DFT results

Zn5Sr in P6/mmm, No. 191 by r2SCAN+rVV10+SOC -> DOS near E_F (about ±0.2 eV) 0.346 states/eV per atom
ordered SrMgSi0.25Ge0.75 in Pm, No. 6 by PET-OMAD-S (machine-learned potential) -> incompressibility 41 GPa